Simulation summary

compound, symmetry, system, method, remark, result
In4Se3S3, I41md, interstitial Ag, r²SCAN+rVV10, may include the filling of a band, binding energy (BE) of one additional Ag atom 0.06 eV
SnIn4Se2S6, R3m, Ag interstitial, r²SCAN+rVV10, may include the filling of a band, binding energy (BE) of one additional Ag atom 0.34 eV
zinc blende magnesium telluride, -, Ag interstitial, r²SCAN+rVV10, -, binding energy (BE) of one additional Ag atom -2.15 eV; relaxation volume Ω_rel of an interstitial silver atom 10.0 Å3; change in total magnetization of the cell upon insertion of one Ag atom 1 Bohr magnetons
In10CdGeTe12Se6, P1, Ag interstitial, r²SCAN+rVV10, may include the filling of a band, binding energy (BE) of one additional Ag atom 0.01 eV
ordered Cd0.75Zn0.25Se, P-43m, Ag interstitial, r²SCAN+rVV10, may include the filling of a band, binding energy (BE) of one additional Ag atom -1.86 eV
SnMg22Te24, P-42m, Ag interstitial, r²SCAN+rVV10, may include the filling of a band, binding energy (BE) of one additional Ag atom -0.26 eV
SnIn6CdTe8Se4, P1, Ag interstitial, r²SCAN+rVV10, may include the filling of a band, binding energy (BE) of one additional Ag atom 0.01 eV
InMo(PO4)3, R-3, interstitial Ag, r²SCAN, may include the filling of a band, binding energy (BE) of one additional Ag atom 0.15 eV